crystal & symmetry & system & functional & phonon mean-free-path at a normalised accumulated thermal conductivity of 0.5 at room temperature (Peierls–Boltzmann equation, ML interatomic potential) [nm] \\
\hline
loellingite FeAs$_2$ & - & temperature: 300 & Boltzmann equation in PET-MAD (on a structure that the potential relaxed and DFT didn't) & 55.3 \\
monoclinic ScGaO$_3$ & C2/m & temperature: 300 & Boltzmann equation in PET-MAD (on a structure that the potential relaxed and DFT didn't) & 51.5 \\